First-principles data

## H⁻ production by DEA to gas-phase CF3CF2CH3 with CF3CF2CH2 as the neutral fragment, parent molecule: 1,1,1,2,2-pentafluoropropane
B2GP-PLYP-D3(BJ)//ωB97X-D3(BJ) results
remark: not checked against measurements
thermodynamic threshold (T = 0 K): 3.88 eV

## the gas-phase dissociative electron attachment e⁻ + BMe2(OMe) → BMe(OMe)⁻ + CH3
ωB97M-V//ωB97X-D3(BJ) results
remark: not checked against measurements
thermodynamic threshold (T = 0 K): 4.24 eV

## the gas-phase dissociative electron attachment e⁻ + CoO(OH)2 → CoO(OH)⁻ + OH
ωB97M-V//ωB97X-D3(BJ) results
remark: not checked against measurements; unsure, as CCSD(T) disagrees
thermodynamic threshold (T = 0 K): -0.42 eV

## dissociative (e,2e) reaction of gas-phase CH2ClBr leading to neutral CH2Br and the Cl⁺ ion
B2GP-PLYP-D3(BJ)//ωB97X-D3(BJ) results
remark: this method's mean absolute error is over its lab check's limit
thermodynamic threshold (T = 0 K): 16.17 eV

## gas-phase EI fragmentation CHFI2 + e⁻ → [CHI2]⁺ + F + 2e⁻
r2SCAN-D4//ωB97X-D3(BJ) results
thermodynamic threshold (T = 0 K): 12.12 eV

## Br⁻ production by DEA to gas-phase WBr3 with WBr2 as the neutral fragment
B2GP-PLYP-D3(BJ)//ωB97X-D3(BJ) results
remark: not checked against measurements
thermodynamic threshold (T = 0 K): 0.69 eV

## electron-induced heterolysis RuO(OH) → RuO⁺ + OH⁻ in the gas phase
r2SCAN-D4//ωB97X-D3(BJ) results
remark: not checked against measurements; a ground state's spin is unsure
thermodynamic threshold (T = 0 K): 11.07 eV

## gas-phase dissociative electron attachment e⁻ + InMe(NH2)2 → InMe(NH2) + NH2⁻
r2SCAN-D4//ωB97X-D3(BJ) results
remark: not checked against measurements
thermodynamic threshold (T = 0 K): 2.36 eV

## gas-phase dissociative electron attachment e⁻ + MoOCl(NMe2) → MoO(NMe2)⁻ + Cl
ωB97M-V//ωB97X-D3(BJ) results
remark: not checked against measurements; a ground state's spin is unsure
thermodynamic threshold (T = 0 K): 3.63 eV

## electron-attachment-induced fragmentation of vapor-phase FeBr(CO)4 into Fe(CO)4⁻ and neutral Br
r2SCAN-D4//ωB97X-D3(BJ) results
remark: not checked against measurements
thermodynamic threshold (T = 0 K): 0.08 eV

## gas-phase ion-pair formation e⁻ + GeCl3(NEt2) → GeCl3⁻ + NEt2⁺ (rearranged) + e⁻
ωB97M-V//ωB97X-D3(BJ) results
remark: not checked against measurements
thermodynamic threshold (T = 0 K): 4.24 eV

## the gas-phase dissociative ionization e⁻ + SiCl3Br → SiCl2Br + Cl⁺ + 2 e⁻
ωB97M-V//ωB97X-D3(BJ) results
remark: not checked against measurements
thermodynamic threshold (T = 0 K): 17.66 eV

## O⁻ production by DEA to gas-phase IrOBr4 with IrBr4 as the neutral fragment
r2SCAN-D4//ωB97X-D3(BJ) results
remark: not checked against measurements; a ground state's spin is unsure
thermodynamic threshold (T = 0 K): 2.00 eV

## Zr–S bond scission on electron attachment to gas-phase ZrS giving Zr⁻ and neutral S
r2SCAN-D4//ωB97X-D3(BJ) results
remark: not checked against measurements; a ground state's spin is unsure; an atom's spin-orbit lowering may be too small
thermodynamic threshold (T = 0 K): 5.19 eV

## gas-phase EI fragmentation RhH(CO) + e⁻ → [Rh(CO)]⁺ + H + 2e⁻
CCSD(T)//ωB97X-D3(BJ) results
remark: not checked against measurements; some of this molecule's thresholds have a large triples correction
thermodynamic threshold (T = 0 K): 10.74 eV

## gas-phase dissociative ionization e⁻ + W(O)Me2 → W(O)Me⁺ + CH3 + 2 e⁻
CCSD(T)//ωB97X-D3(BJ) results
remark: not checked against measurements; a ground state's spin is unsure
thermodynamic threshold (T = 0 K): 10.70 eV

## gas-phase dissociative electron attachment e⁻ + SnCl3(NHtBu) → SnCl2(NHtBu)⁻ + Cl
PBE0-D3(BJ)//ωB97X-D3(BJ) results
remark: not checked against measurements
thermodynamic threshold (T = 0 K): 0.29 eV

## the gas-phase dissociative ionization e⁻ + nBu → CH3CH2CH2CH + H⁺ + 2 e⁻, parent molecule: butyl radical
ωB97M-V//ωB97X-D3(BJ) results
remark: not checked against measurements; a ground state's spin is unsure
thermodynamic threshold (T = 0 K): 18.04 eV

## gas-phase dissociative electron attachment e⁻ + Mo(NtBu)2(NH2) → Mo(NtBu)2⁻ + NH2
ωB97M-V//ωB97X-D3(BJ) results
remark: not checked against measurements
thermodynamic threshold (T = 0 K): 2.68 eV

## dissociative electron capture by BCl(OH)2 in the gas phase giving BCl(OH) + OH⁻
r2SCAN-D4//ωB97X-D3(BJ) results
remark: not checked against measurements
thermodynamic threshold (T = 0 K): 4.42 eV

## electron-attachment-induced fragmentation of vapor-phase HfCl3I into HfCl3⁻ and neutral I
r2SCAN-D4//ωB97X-D3(BJ) results
remark: not checked against measurements
thermodynamic threshold (T = 0 K): 2.60 eV

## electron-attachment-induced fragmentation of vapor-phase MoO2(OH) into MoO(OH)⁻ and neutral O
r2SCAN-D4//ωB97X-D3(BJ) results
remark: not checked against measurements
thermodynamic threshold (T = 0 K): 5.75 eV

## the gas-phase dissociative ionization e⁻ + InEtCl2 → InCl2 + C2H5⁺ + 2 e⁻
CCSD(T)//ωB97X-D3(BJ) results
remark: not checked against measurements
thermodynamic threshold (T = 0 K): 10.63 eV

## gas-phase dissociative ionization e⁻ + FeMe2 → FeMe + CH3⁺ + 2 e⁻
r2SCAN-D4//ωB97X-D3(BJ) results
remark: not checked against measurements
thermodynamic threshold (T = 0 K): 12.42 eV